Calculated properties

Crystal, Space group, Case, Functional, Typical dNN(Ni–Ni) [Å], Typical dNN(Ni→Al) [Å], Typical dNN(Al–Al) [Å]
intermetallic NiAl, "Pm3̄m, #221", "randomly distributed Al_Ni substitutional defects, 6.1 defects per 100 lattice sites, i.e. 12% of the Ni sublattice", PBEsol, 2.84, 2.43, 2.64